DFT results

## a-InGaZnO (In:Ga:Zn = 4:2:3), In atom (neighbours O at 2.11, 2.13, 2.20, 2.33 and 2.34 Å; H at 1.81 Å; nearest metal Ga at 2.97 Å; 1.81 Å from the defect) at an O vacancy holding two H (charge 0; as two H on metals; the missing O was bonded to 3 In and 1 Zn; nearest metals Zn at 2.1 Å, In at 2.2 Å, In at 2.3 Å, In at 2.5 Å and Zn at 3.1 Å)
HSE06 on r²SCAN geometries results
remark: such values missed their lab check, which had only other elements; a learned potential made the glass
quadrupole coupling C_Q of ¹¹⁵In: -297 MHz
field-gradient asymmetry η: 0.85

## the gas-phase silylation WF6 + Si2H6 → W(SiH3)F5 + SiH3F
ωB97M-V//ωB97X-D3(BJ) results
remark: not checked against measurements
reaction enthalpy at 298 K: 29.2 kJ/mol
Gibbs energy of reaction at 100 °C and 1 bar: 17.9 kJ/mol
Gibbs energy of reaction at 200 °C and 1 bar: 15.5 kJ/mol
Gibbs energy of reaction at 300 °C and 1 bar: 13.4 kJ/mol
Gibbs energy of reaction at 400 °C and 1 bar: 11.3 kJ/mol

## rocksalt MgO with 4 Mg replaced by Be in a supercell of 16 formula units, one quasi-random atomic arrangement, (111) film strained -1% along both in-plane directions, symmetry P1, pseudo-cubic axes a, b, c from shortest to longest
DFT-LDA results
remark: the same calculation in PBEsol on the r2SCAN+rVV10 structure missed its lab check; for one orientation of the dopants
optical permittivity along a: 3.15
optical permittivity along b: 3.14
optical permittivity along c: 3.14

## amorphous SiO2 with 4.1×10¹⁴ OH/cm², reaction [C2H3O2]* + TiCl4 → Cl* + [C2H3O2]TiCl3 at a full inhibitor layer of acetic acid (bound by AcOH + OH* → C2H3O2* + H2O; 3.4 per nm²), less one molecule per cell,, 1.45 nm² periodic slab model
ωB97M-V//r²SCAN+rVV10 results
remark: not checked against measurements; one patch of a glass that a learned potential made; the slab has a lower form
reaction energy (from the separated reactants to the adsorbed products): -0.65 eV
reaction energy (from the separated reactants to the separated products): 0.32 eV

## the gas-phase dissociative ionization e⁻ + Ru(C6H6)(cod) → Ru(C6H6) + cod⁺ + 2 e⁻, cod: 1,5-cyclooctadiene
ωB97M-V//ωB97X-D3(BJ) results
remark: not checked against measurements; the double hybrid and the other functionals disagree
thermochemical threshold energy at 0 K: 12.02 eV

## pair of neutral He and Re atoms in vacuum, lowest potential curve found, separated-atom asymptote set to zero
scalar-relativistic r²SCAN results
remark: not checked against measurements; lacks spin-orbit coupling, which matters here
interaction energy (0.6 Å apart): 143.0 eV
interaction energy (0.7 Å apart): 84.38 eV
interaction energy (0.8 Å apart): 51.62 eV
interaction energy (0.9 Å apart): 32.27 eV
interaction energy (1 Å apart): 20.37 eV
interaction energy (1.1 Å apart): 12.98 eV

## chromium on the boron site in freestanding monolayer h-BN
rev-vdW-DF2 results
most stable charge with Fermi level in mid gap: 0.00 e

## p(2×1)-O/Mo(110) (0.5 ML, threefold hollow), surface Mo atom (bonded to H, O and 10 Mo, and to S of the adsorbate; 1.1 Å below the adsorbate-free surface's top heavy atom) beside reacted HexSH (split into C6H13S (on Mo) and H (on Mo)), coverage = 0.89/nm2
r²SCAN on r²SCAN+rVV10 geometries results
remark: other products may be lower
Bader charge of Mo (ground state): 0.66 e
Bader charge of Mo (with the core hole, counting its charge): 0.19 e

## In2O3:Sb (Ia-3, [Sb] = 9.5×10²⁰ cm⁻³, 3.12% of In sites), periodically repeated neutral dopants, site with 6 O neighbors and point symmetry -3, r2SCAN lattice constants of the pristine host, no SOC
r²SCAN results
remark: not checked against measurements; another form is close in energy, and other methods may prefer it
shift on doping of the lowest level into which the valence band edge splits: -0.353 eV
spectral weight of the lowest level into which the valence band edge splits: 9 %
shift on doping of the second-lowest level into which the valence band edge splits: -0.034 eV
spectral weight of the second-lowest level into which the valence band edge splits: 85 %

## vacuum-separated ZrO2 (011) slab containing 8 cation planes and constructed from the non-centrosymmetric orthorhombic structure (space group Pca2_1), polarization along c, 2 OH⁻ adsorbed on the positive surface and 2 H⁺ on the negative surface per 38 Å² cell
r²SCAN+rVV10 results
remark: not checked against measurements
spacing between cation layers 7 and 8 (counted from the polarization's positive face): 1.755 Å

## the gas-phase dissociative electron attachment e⁻ + RuFCl2 → RuFCl + Cl⁻
CCSD(T)//ωB97X-D3(BJ) results
remark: not checked against measurements
thermochemical threshold energy at 0 K: -1.20 eV

## monoclinic HfO2 [P21/c], Si on Hf's site next to a vacancy of Hf, charge -3, spin 1/2, about C1 symmetry, nucleus: Si with 4 O at 1.58 to 1.72 Å and 1 Hf at 2.84 Å, part of the defect, 3.41 Å from the atom with the most spin
HSE results
net spin on the atom (in its Voronoi cell): 0.000 electrons

## homogeneous gas reaction in which SiCl(CH3)3 and AlH3 swap ligands to yield SiH(CH3)3 and AlH2Cl
ωB97X-D3(BJ) results
Si-Cl distance (reacting bond in the first reactant): 2.08 Å
Si-Cl Mayer bond order (reacting bond in the first reactant): 1.09
Hirshfeld charge on the Si in the first reactant: 0.39 e
Al-H distance (reacting bond in the second reactant): 1.59 Å
Al-H Mayer bond order (reacting bond in the second reactant): 0.95
Hirshfeld charge on the Al in the second reactant: 0.49 e

## amorphous oxide of In and Zn in the atomic ratio 1:1, In atom (bonded to 6 O at 2.09 to 2.33 Å), non-defective cell, melt-quench realization 4
r²SCAN results
remark: such values missed their lab check, which had only other elements; a learned potential made the glass
quadrupole coupling C_Q of ¹¹⁵In: -239 MHz
field-gradient asymmetry η: 0.51

## an isolated pair of neutral Mg and Cu atoms, lowest electronic state found, head-on collision, by centre-of-mass energy
scalar-relativistic Hartree-Fock results
remark: not checked against measurements
distance of closest approach (at 1 eV): 2.055 Å
distance of closest approach (at 3 eV): 1.759 Å
distance of closest approach (at 10 eV): 1.413 Å
distance of closest approach (at 30 eV): 1.134 Å
distance of closest approach (at 100 eV): 0.877 Å
distance of closest approach (at 300 eV): 0.656 Å

## PZT 50/50 (Pb2ZrTiO6) [R3m], interstitial nitrogen (N_i)
HSE results
remark: a lower state may be missing; the guest may have taken a host atom's site; a further charge may be stable; this method missed its lab check
lowest stable charge: -3 e

## 4H-silicon carbide, fluorine–oxygen defect pair (F_i–O_i), 4H polytype, charge -1, on the C site with 4 Si at 1.88 to 1.90 Å, atom: F with 3 Si at 1.86 to 1.99 Å, 1 O at 2.21 Å and 5 C at 2.29 to 2.33 Å, part of the defect
HSE06 ΔSCF on r²SCAN geometries results
remark: such values missed their lab check, which had only other elements
core-level F 1s binding-energy shift (relative to F on C's site at charge +1): -3.06 eV

## pristine copper (111) substrate, Cl atom (bonded to Mo, and to 2 Cu of the surface; one of 2 alike) of intact adsorbed MoCl5, coverage = 1.14/nm2
PBEsol ΔSCF on r²SCAN+rVV10 geometries results
remark: not checked against measurements; may include a change of magnetic state
core-level Cl 2p3/2 binding-energy shift (relative to Cl bonded to H in gaseous HCl, after adding the adsorbate-free surface's work function): -3.92 eV

## gas-phase reaction Si(CH2Ph)Cl3 → SiCl3 + CH2Ph
ωB97M-V//PBE0-D3(BJ) results
bond dissociation enthalpy at 298 K: 344.4 kJ/mol
Gibbs energy of reaction at 298 K and 1 bar: 289 kJ/mol
Gibbs energy of reaction at 500 K and 1 bar: 248 kJ/mol
Gibbs energy of reaction at 700 K and 1 bar: 207 kJ/mol

## decomposition of surface-bound CHCHCHCCHO to surface-bound CCHCHCCHO and hydrogen adatom on Ir(111)
rev-vdW-DF2 results
C-H distance in the transition state (breaking bond): 1.43 Å
magnitude of the transition state's imaginary frequency (rigid slab): 662 cm-1
net Bader charge on the adsorbate in the transition state: -0.60 e
zero-point correction to the forward barrier: -0.14 eV

## the gas-phase reaction MoOF4 + C6H5OH → MoO(OC6H5)F3 + HF, second reactant: a molecular model of a phenolic hydroxyl; surface modeled: an oxidised carbon mask, or a resist
ωB97M-V//ωB97X-D3(BJ) results
remark: not checked against measurements
reaction enthalpy at 298 K: 6.5 kJ/mol
Gibbs energy of reaction at 100 °C and 1 bar: 12.7 kJ/mol
Gibbs energy of reaction at 200 °C and 1 bar: 15.4 kJ/mol
Gibbs energy of reaction at 300 °C and 1 bar: 18.0 kJ/mol
Gibbs energy of reaction at 400 °C and 1 bar: 20.7 kJ/mol

## a regular Ge-Ge bond near the interface of GeO2 on Ge(001), 1.1 Å into the Ge from interface 1, total charge 0, reaction: Ge-Ge + HF → Ge-F + H-Ge
RPBE results
remark: one path at one site in one model; more than one step, with one saddle converged; not checked against measurements
forward barrier: 2.53 eV
reverse barrier: 1.08 eV

## zinc-blende SiGe, vacancy–fluorine defect pair (V_Ge–F_i), an ordered alloy, charge -1, spin 1, about Cs symmetry, nucleus: Si with 4 Ge at 2.40 to 2.42 Å, 2.42 Å from the atom with the most spin, mean of 2 alike, the higher in isotropic coupling's size of 2 such
HSE results
remark: the isotropic part lacks core polarization
principal ²⁹Si hyperfine value (smallest in size): -9.72 MHz
principal ²⁹Si hyperfine value (middle in size): -10.7 MHz
principal ²⁹Si hyperfine value (largest in size): -18.2 MHz

## one extra Mg atom in 7% F fluorosilicate glass (SiOF), net charge 0, mean of per-cell minimum-energy sites
r²SCAN results
remark: the glass is a bond-switching model
Bader charge of Mg: 1.75 e
net spin moment: 0 μB